Calculated properties

crystal  case  method  remark  formation energy of the added H (relative to H2 at 0 K, uncorrected) [eV]
short-circuited Ru(0001)/Pca2_1-Hf$_{0.5}$Zr$_{0.5}$O$_2$(111)/Ru(0001) heterostructure  6 cation planes thick, ordered alloy, hcp Ru strained to fit the film, abrupt single-domain model, polarization counted from cubic fluorite, polarized from bottom to top, with one added H atom just above cation plane 4 from the bottom (by its place in the cubic fluorite), one per 45 Å², neutral cell  LDA on r2SCAN+rVV10 geometries  not checked against measurements  0.42